Computed values

Crystal  System  Theory  Remark  log10 k$_{fwd}$ (k$_{fwd}$ in s⁻¹, adsorbed reactant) at 250 °C
amorphous SiO$_{2}$ surface bearing 4.1 OH groups per nm²  reaction Ru(tmm)(CO)3 → Ru(tmm)(CO)2* + CO (Ru(tmm)(CO)3 = tricarbonyl(trimethylenemethane)ruthenium) at a full inhibitor layer of acetic acid (bound by AcOH + OH* → C2H3O2* + H2O; 3.4 per nm²), less one molecule per cell,, 1.45 nm² cell, gas at 10 Pa  transition-state theory on optB88-vdW//r²SCAN+rVV10  not checked against measurements; one patch of a glass that a learned potential made; the slab has a lower form; with estimated vibrations  -3.9